Simulation summary

According to r2SCAN+rVV10, Pb5Se2Te3 (I4/mmm) (remark: doubtful: it includes the strain energy of another functional's geometry) has an E_f of -0.6 eV atom⁻¹.
According to GGA-PBEsol, Mo4GaGeC2 (P-6m2) has an E_f of -0.2 eV atom⁻¹.
According to MACE-MPA-0 (machine-learned potential), Ta₂V₃Sn (P6₃/mmc, No. 194) has an E_f of -0.1 eV atom⁻¹.
At the TM level, Y4Pt4GaSn (P4/m) (remark: doubtful: it includes the strain energy of another functional's geometry) shows an E_f of -1.0 eV atom⁻¹.
At the GGA-PBEsol level, ZrW₂Mo₃N₆ (P312, No. 149) shows an E_f of -0.7 eV atom⁻¹.
According to r²SCAN, Zr₆TeSe₅ (P6̄2m, No. 189) has an E_f of -1.4 eV atom⁻¹.
At the GGA-PBEsol level, Co₃Ga₂SnGe (C2/c, No. 15) (remark: doubtful: it relaxed to a cell whose proportions differ from the given one's by over 8%) shows an E_f of -0.2 eV atom⁻¹.
At the optB88-vdW level, Mn₂Ni₄Au₂N (I4/mmm, No. 139) (remark: not the ground state; doubtful: it includes the strain energy of another functional's geometry) shows an E_f of -0.1 eV atom⁻¹.
According to TM, VSn2S2Se4 (Cm) (remark: doubtful: it includes the strain energy of another functional's geometry) has an E_f of -0.5 eV atom⁻¹.
According to r2SCAN+rVV10, TaV₂Fe₃ (P4/mmm, No. 123) has an E_f of 0.0 eV atom⁻¹.
At the SevenNet-0 (machine-learned potential) level, HfMo₂Ti₂S₅Se₅ (Cm, No. 8) (remark: doubtful: it includes the strain energy of another functional's geometry) shows an E_f of -1.0 eV atom⁻¹.
According to PBEsol+D3, BaGaAlSe4 (P4/nbm) (remark: doubtful: it includes the strain energy of another functional's geometry) has an E_f of -1.2 eV atom⁻¹.
At the WC level, NbWMo₂Si₂Ge₆ (Imm2, No. 44) (remark: doubtful: it includes the strain energy of another functional's geometry) shows an E_f of -0.2 eV atom⁻¹.
At the PET-OMat-S (machine-learned potential) level, V₂MoMn (Pmma, No. 51) shows an E_f of -0.2 eV atom⁻¹.
According to PET-MAD-S 1.6 (machine-learned potential), Nb₃Ru₄Cu (I4/mmm, No. 139) has an E_f of -0.3 eV atom⁻¹.
At the GGA-PBEsol level, Al3PAs2 (Cmc21) shows an E_f of -0.5 eV atom⁻¹.